{"compound": "Mg₂CdHg₂Te₅", "space_group": "R3m, rhombohedral", "method": "GGA-PBEsol", "volume per atom [Å³ per atom]": 34.0}
{"compound": "Sr₄Zr₃PbO₁₂", "space_group": "Im3̄m, cubic", "method": "WC", "volume per atom [Å³ per atom]": 14.2}
{"compound": "ordered Ta₀.₅Nb₀.₅N", "space_group": "Pmm2, orthorhombic", "method": "r²SCAN", "volume per atom [Å³ per atom]": 10.8}
{"compound": "ZrAl₂", "space_group": "P6/mmm, hexagonal", "method": "rSCAN", "volume per atom [Å³ per atom]": 17.9}
{"compound": "ordered Ge₀.₅Si₀.₅O₂", "space_group": "P222₁, orthorhombic", "method": "r²SCAN", "volume per atom [Å³ per atom]": 15.3}
{"compound": "AlB₂", "space_group": "P6/mmm, hexagonal", "system": "-0.5% uniaxial strain along [0001]", "method": "r²SCAN", "volume per atom [Å³ per atom]": 8.4}
{"compound": "Cu₄SiP", "space_group": "R3̄m, rhombohedral", "method": "optB88-vdW", "volume per atom [Å³ per atom]": 14.1}
{"compound": "Mn₂PtB₂", "space_group": "Cmmm, orthorhombic", "method": "HSE", "volume per atom [Å³ per atom]": 11.3}